Simulation summary

At the PET-OMAD-S (machine-learned potential) level, tetragonal ordered Ta$_{1.5}$Nb$_{0.5}$Mo (I4/mmm, #139) (56% unlike-species pairs, I4/mmm ordering) shows a ΔE$_{f}$ of -0.11 eV/atom.

According to r²SCAN+rVV10, trigonal AuPd$_{2}$Te$_{6}$ (P$\bar{3}$1m, #162) has a V/N of 24.9 Å³ per atom.